First-principles data

## Tl3AgNp2S6 (space group C2/m)
r2SCAN+rVV10 shifted to the HSE06 gap results
refractive index at 589 nm (at 10° from c): 3.11
refractive index at 589 nm (at 7° from b): 3.19
refractive index at 589 nm (nearly perpendicular to the bc plane): 3.21

## Y6Co2Pd (space group Immm)
DFT-r2SCAN results
volume: 24.4 Å³/atom

## Sr2AgZn4Sn3 (space group P-4m2)
DFT-r2SCAN results
density: 6.44 g/cm³

## Y2MgRu2 (space group P4/mbm)
DFT-r2SCAN results
resistivity times mean free path along worst axis: 32.8 ×10⁻¹⁶ Ω m²
spin polarisation of current: 3 %